Computed values

We ran RPBE ΔSCF on r2SCAN+rVV10 geometries on a surface Cu atom (bonded to 9 Cu, and to Mo of the adsorbate; 0.1 Å below the adsorbate-free surface's top heavy atom; one of 2 alike) beside the adsorbed product of the step MoCl3* → MoCl2* + Cl* (earlier: MoCl5 dissociates at its bond to Cl, then the fragment gives Cl to the face) on pristine copper (111) substrate (adsorbed at an areal density of 1.14/nm²) (remark: its lab check passed, but had no case like this; the product may have lower forms) and found that its core-level Cu 2p3/2 binding energy (from the Fermi level, calibrated to one measured line) is 932.84 eV and its core-level Cu 2p3/2 binding-energy shift (relative to the substrate's own line) is 0.03 eV.